Task: estimate the HSE06 hybrid DFT result for PbCdSn2Se4 in P-1, triclinic.
Answer: computed energy gap 0.00 eV

Task: estimate the r2SCAN-L result for LiAgCu4Ga2S8 in Amm2, orthorhombic.
Answer: density of states N(E) averaged over approximately EF ± 0.4 eV 0.672 states/eV per atom

Task: estimate the SevenNet-0 (machine-learned potential) result for CaIr2In2 in I4/mmm (+2% uniaxial strain along [001]).
Answer: E_strained − E_unstrained 1.962 meV/atom and uniaxial stress σ (positive in tension) 1.445 GPa

Task: estimate the r2SCAN+rVV10 result for tetragonal PbO (uniaxially strained by +2% along [110], zero transverse strain).
Answer: E_strained − E_unstrained 3.370 meV/atom and uniaxial stress σ (positive in tension) 2.671 GPa

Task: estimate the HSE06 hybrid DFT result for cubic NaTaO3.
Answer: Poisson's ratio νH in the Hill approximation 0.260, isotropic aggregate VP 7.481 km/s, S-wave velocity of the polycrystalline material 4.260 km/s and Debye temperature ΘD from the average sound velocity 611.8 K

Q: What does SevenNet-l3i5 (machine-learned potential) give for Ta5WMo6 in Immm, orthorhombic?
A: The polycrystalline shear modulus in the Voigt-Reuss-Hill approximation is 57.31 GPa, the Hill-averaged Young's modulus is 159.1 GPa, the Poisson's ratio νH in the Hill approximation is 0.388, the isotropic aggregate VP is 4.775 km/s, the S-wave velocity of the polycrystalline material is 2.045 km/s and the Debye temperature ΘD from the average sound velocity is 268.6 K.

Task: estimate the PBEsol+D3 result for Ga2S3 in I41md, tetragonal (-1% axial strain in the [001] direction).
Answer: hole effective mass (harmonic mean over directions) 0.691 mₑ

Task: estimate the EAM (force field) result for Fe3Co2Ni5 in P3m1.
Answer: bulk modulus K 151 GPa

Q: What does r2SCAN meta-GGA give for MgZnO2 in P3m1, trigonal (-3% axial strain in the [11-20] direction) (remark: doubtful)?
A: The hole effective mass (harmonic mean over directions) is 0.895 mₑ.

Q: What does PET-OMat-S (machine-learned potential) give for SrPbSe2 in P4/mmm, tetragonal?
A: The volume per atom is 30.7 Å³/atom.

Task: estimate the MGGAC result for Rb2LiNF6 in Fm-3m.
Answer: computed energy gap 3.34 eV

Task: estimate the SevenNet-0+D3(BJ) (machine-learned potential) result for KTaO2 in P63/mmc, hexagonal.
Answer: polycrystalline shear modulus in the Voigt-Reuss-Hill approximation 55.77 GPa, Hill-averaged Young's modulus 148.6 GPa, elastic constant C11 297.3 GPa, elastic constant C12 185.5 GPa, elastic constant C13 72.23 GPa and elastic constant C33 175.3 GPa

Q: What does LDA (VWN) give for Al2GaPAs2 in Imm2, orthorhombic (applied [100]–[001] shear of +6.75%)?
A: The computed energy gap is 0.95 eV.

Q: What does r2SCAN+D3(BJ) give for SeBr3 in Cm (at 3 GPa)?
A: The computed energy gap is 1.57 eV.

Task: estimate the DFT-LDA result for Cs3RbSe2 in P-4m2, tetragonal.
Answer: volume per atom 44.0 Å³/atom

Task: estimate the N12 result for PbHSeBr in P63mc, hexagonal.
Answer: formation energy from the elements -0.40 eV atom⁻¹

Q: What does DFT (PBEsol) give for Cd2Zn2SeTe3 in Pmm2, orthorhombic?
A: The hole effective mass (harmonic mean over directions) is 0.150 mₑ and the energy relative to the ordered Fmm2 structure is 2.509 meV/atom.

Task: estimate the LDA+U result for C10H8I2N2Ni in C2/c, monoclinic (fixed C10H8I2N2Pt cell).
Answer: computed energy gap 1.32 eV

Q: What does DFT (PBEsol) give for MgRhSi2 in P21/m?
A: The Debye temperature ΘD from the average sound velocity is 356.7 K.

Task: estimate the DFT-LDA result for Cd8S6TeSe in Pm.
Answer: electron band mass 0.08 mₑ

Q: What does DFT-LDA give for CaCoAgSi2 in I-4m2, tetragonal?
A: The density of states N(E) averaged over approximately EF ± 0.2 eV is 0.750 states/eV per atom, the spin polarization P close to the Fermi level is -10.27 % and the highest spin moment of any atom is 0.447 μ_B.

Task: estimate the HSE03 result for CaLaRu4Ge4 in P4/mmm.
Answer: density of states N(E) averaged over approximately EF ± 0.2 eV 0.378 states/eV per atom

Task: estimate the MACE-MPA-0 (machine-learned potential) result for CrPd2Cu6 in C2/m.
Answer: volume per atom 13.2 Å³/atom

Task: estimate the PET-OMat-S (machine-learned potential) result for FeCo4Cu3 in Pmmm, orthorhombic (remark: without LO-TO splitting).
Answer: highest phonon wavenumber at q = 0 (without LO–TO splitting) 271 cm-1